Computed values

zinc selenide ZnSe, aluminum substitutional on zinc, q = +1, point group Td by PBEsol at r2SCAN's lattice => average Al–Se bond length (4 bonds of the defect Al, 64-site supercell, single k-point) 2.429 Å